First-principles data

According to GLLB-SC, a 2D slab of indium monoiodide (uniaxially strained in-plane by +0.5%, normal to a shortest lattice vector) (remark: doubtful) has a directional harmonic mean hole mass ⟨1/mh*⟩⁻¹ of 0.428 m_0.